First-principles data

Calculations on CHF3 adsorbed on F-terminated Si(100)-(2×1) with one F per dimer atom (not dissociated, surface concentration 0.85E14 cm-2) with RPBE-D3//r2SCAN+rVV10 (remark: not checked against measurements) yield an energy of adsorption, negative when adsorption is favorable of -0.14 eV.
Calculations on 2H-WS2 (P63/mmc) with V on 12.5% of the W sites (2.3×10²¹ cm⁻³) (bulk layered crystal, periodic array of neutral dopants, at the undoped r2SCAN+rVV10 lattice, no spin-orbit coupling) with r2SCAN on r2SCAN+rVV10 geometries (remark: not checked against measurements) yield a V character of the CBM of 18 % and a conduction band edge spin splitting (minority minus majority) of 0.012 eV.
With r2SCAN+rVV10, we obtain for (benzene)(1,3-cyclohexadiene)ruthenium adsorbed on TiN(111), with a full layer of O in the places of the next N, and H on one O in three (coverage 1.08 per nm², intact) (remark: an idealized termination) a minimum nonbonded Ru(ads)···H(surf) distance of 2.72 Å, a largest Δr(Ru–C) upon adsorption of 0.054 Å and a largest change in C–C bond distance upon adsorption of -0.014 Å.
Calculations on complex of one oxygen vacancy and 2 hydrogen atoms near the a-Al2O3/a-InGaZnO4 interface (a-InGaZnO4 side of interface 2, d = 6.6 Å) with HISS (remark: one site in one model; includes a wider rearrangement of the stack; not checked against measurements) yield an Eb relative to 2 free H atoms (positive if bound), EF at the CBM of a-InGaZnO4 of 4.81 eV.
With HSE06, we obtain for yttrium-doped wurtzite AlN (25% of cation sites) (stress-free, Al36Y12N48 SQS supercell, one configuration, monodomain) (remark: not checked against measurements) a stiffness coefficient C11 of 288 GPa, a stiffness coefficient C12 of 134 GPa, a stiffness coefficient C13 of 119 GPa, a stiffness coefficient C33 of 260 GPa and a stiffness coefficient C44 of 89 GPa.
Calculations on an N atom (bonded to 1 Al at 1.90 Å and 3 Ga at 1.96 Å; 1.0 Å into the Al0.25Ga0.75N from the interface at the Ga face (0001) of GaN) in a stack of Al0.25Ga0.75N grown pseudomorphically on GaN(0001) with PBEsol ΔSCF on HSE06 geometries (remark: atoms' shifts narrowly missed their lab check; one small model of the interface; the alloy is an ordered stand-in; includes this model's interface dipole) yield a nitrogen 1s binding energy minus its average over the interior of the GaN of -0.01 eV, a N 1s core-level shift in the initial-state approximation, referenced to the mean line inside the GaN of -0.13 eV and a screening contribution to the N 1s binding energy shift relative to the average in the GaN interior of 0.12 eV.
With detailed balance with unit sticking on r2SCAN+rVV10//rev-vdW-DF2, we obtain for surface-bound CH3Br on aluminum-terminated Al3Ti(110) (remark: the same calculation in rev-vdW-DF2 missed its lab check on binding energies) a log10 of the desorption rate constant in s⁻¹ at 200 °C of 11.2, a log10 of the desorption rate constant in s⁻¹ at 300 °C of 11.7 and a log10 of the desorption rate constant in s⁻¹ at 400 °C of 12.0.
With r2SCAN-D4//ωB97X-D3(BJ), we obtain for the gas-phase dissociative electron attachment e⁻ + SiMe3(NC4H8) → SiMe3 + NC4H8⁻ (ligand: pyrrolidino) (remark: not checked against measurements) a thermodynamic energy threshold E_thr at 0 K of 3.22 eV.
With r2SCAN+rVV10, we obtain for a self-supporting (011)-cut sheet of orthorhombic HfO2 (polar space group Pmn2_1, No. 31) made up of 5 layers of cations (indexed on a 3.4 × 5.1 × 3.8 Å cell, with 4 H2O taken up on each face per 43 Å² cell, faces named by its polarization as cut) (remark: not checked against measurements; the film left that phase as it relaxed, and what it became depends on the search) an expansion (+) or contraction (−) of the 1–2 cation layer spacing relative to bulk (numbering starts at the face the polarization points toward) of 3.2 %, an expansion (+) or contraction (−) of the 2–3 cation layer spacing relative to bulk (numbering starts at the face the polarization points toward) of 3.5 %, an expansion (+) or contraction (−) of the 3–4 cation layer spacing relative to bulk (numbering starts at the face the polarization points toward) of 3.4 % and an expansion (+) or contraction (−) of the 4–5 cation layer spacing relative to bulk (numbering starts at the face the polarization points toward) of 3.1 %.
With r2SCAN, we obtain for an In atom (bonded to 6 O; to 5 O without the defect; 3.78 Å from the defect) at interstitial H (charge +1; as a hydroxyl; nearest metals Ga at 2.4 Å, In at 2.6 Å, In at 2.7 Å, In at 3.0 Å and Ga at 3.3 Å) in amorphous In-Ga-Zn oxide (In:Ga:Zn = 2:2:1) (remark: not checked against measurements; a learned potential made the glass; includes a lasting rearrangement of the glass; without the cell's charged background, about 0.2 eV higher per unit of positive charge; with the core hole its sign may differ) an initial-state In 1s core-level binding energy shift relative to the In average in the defect-free film of 0.20 eV and an initial-state ΔBE(In 1s) vs. the same atom without the defect of 0.05 eV.
With ωB97X-D3(BJ), we obtain for gaseous GaMe2(hfac)⁺ (doublet, cation of: (hexafluoroacetylacetonato)dimethylgallium) a highest Hirshfeld spin population on one methyl ligand of 0.69 and a Hirshfeld spin population on the hexafluoroacetylacetonato ligand of 0.06.
Calculations on the gas-phase dissociative ionization e⁻ + SnH(NMe2)2 → Sn(NMe2)2 + H⁺ + 2 e⁻ with ωB97M-V//ωB97X-D3(BJ) (remark: not checked against measurements) yield a thermodynamic energy threshold E_thr at 0 K of 14.62 eV.
Calculations on gaseous Cu(PF3)⁻ (singlet, anion of: (trifluorophosphine)copper) with ωB97X-D3(BJ) yield a Hirshfeld charge of the copper atom of -0.57 e and a Hirshfeld charge q(PF₃) of -0.43 e.
Calculations on the reaction SiHCl(g) + H* → SiH2Cl* (insertion in a surface bond) at a surface Si atom at a step's edge on 4H-SiC(000-1) with bilayer steps and an adsorbed H layer (surface cell area 2.62 nm²) with transition-state theory on r2SCAN+rVV10 (remark: not checked against measurements) yield a log10 of the reaction rate per free site in s⁻¹ from the gas at 1 Torr and 1100 °C of 3.4, a log10 of the reaction rate per free site in s⁻¹ from the gas at 1 Torr and 1350 °C of 3.3, a log10 of the reaction rate per free site in s⁻¹ from the gas at 1 Torr and 1600 °C of 3.2, a log10(k/s⁻¹) from the adsorbed state at 1100 °C of 10.8, a log10(k/s⁻¹) from the adsorbed state at 1350 °C of 11.1 and a log10(k/s⁻¹) from the adsorbed state at 1600 °C of 11.2.
With r2SCAN + T-matrix and Boltzmann transport, we obtain for a tantalum-for-zinc substitution in ZnO (q = +3, defect density 1×10²⁰ cm⁻³, without phonon-carrier scattering, orientational average) (remark: this method missed its lab check on dopants that give free carriers; the defect's scattering is probably a little low) a lattice thermal conductivity κL at 300 K for a boundary mean free path of 20 nm of 7.38 W/m-K, a lattice thermal conductivity κL at 300 K for a boundary mean free path of 100 nm of 11.3 W/m-K and a lattice thermal conductivity κL at 300 K for a boundary mean free path of 1000 nm of 15.2 W/m-K.
With r2SCAN on r2SCAN+rVV10 geometries, we obtain for a C atom (bonded to 3 H and Pt; 6.3 Å above the adsorbate-free surface's top heavy atom) of intact adsorbed Pt(MeCp)Me3 on bare CoSi2(111), ending in a Si-Co-Si trilayer (coverage 0.91 per nm²) a C Bader charge (ground state) of -0.04 e.
Calculations on the gas-phase reaction MoCl4(NH2) → MoCl3(NH2) + Cl with ωB97M-V//PBE0-D3(BJ) yield a bond dissociation enthalpy at 298 K of 229.4 kJ mol⁻¹, a Gibbs free energy change of the reaction at 298 K and 1 bar of 183 kJ mol⁻¹, a Gibbs free energy change of the reaction at 500 K and 1 bar of 152 kJ mol⁻¹ and a Gibbs free energy change of the reaction at 700 K and 1 bar of 121 kJ mol⁻¹.
With HSE06, we obtain for a fluorine-for-nitrogen substitution in c-BN (remark: a further charge may be stable) a highest stable defect charge state of 2 e and a lowest stable net charge of 0.00 e.
Calculations on the reaction Si-O + H2O → Si-OH + H-O of one molecule with one Si-O bond in porous OSG (SiCOH) network of composition Si27C18O45H54 with three Si atoms for every two methyl groups (lowest among the bonds of this kind examined) with rev-vdW-DF2 on r2SCAN+rVV10 geometries (remark: the same calculation in r2SCAN+rVV10 missed its lab check on reaction energies; the glass is a bond-switching model) yield an energy of reaction from the separated gas molecule and glass, negative when energetically favored of -0.37 eV.
With B2GP-PLYP-D3(BJ)//ωB97X-D3(BJ), we obtain for the gas-phase dissociative electron attachment e⁻ + AlMe2(NEtMe) → AlMe2 + NEtMe⁻ (remark: not checked against measurements) a thermodynamic energy threshold E_thr at 0 K of 3.47 eV.
With PBEsol, we obtain for a single Ti adatom on the Mo(100) surface a d_min(adatom–Mo) at the saddle point of the lowest-energy hopping path of 2.31 Å, a vertical distance above the clean surface's outermost atom at the saddle of the minimum-barrier hop of 1.15 Å, a q_Bader(TS), lowest-barrier hop of 0.68 e and a magnitude of the adatom's Hirshfeld spin moment at the transition state of the lowest-barrier hop of 0.00 Bohr magnetons.
With ωB97M-V//ωB97X-D3(BJ), we obtain for the gas-phase dissociative ionization e⁻ + V(NEtMe)2 → V(NEtMe)⁺ (rearranged) + NEtMe + 2 e⁻ (remark: not checked against measurements) a thermodynamic energy threshold E_thr at 0 K of 9.05 eV.
Calculations on SiBrI adsorbed on Si-terminated tetragonal WSi2(112) with rev-vdW-DF2 (remark: this method missed its lab check) yield a formation energy referenced to gas-phase HBr, SiH4, HI and H2 of -2.53 eV.
Calculations on L12 NbRu3 (Pm-3m, No. 221) (r2SCAN-optimized geometry) with r2SCAN + Boltzmann transport with a constant mean free path (remark: this method missed its lab check) yield an ordinary low-field Hall coefficient RH at 295 K (negative for electrons) of 0.782 ×10⁻¹⁰ m³/C.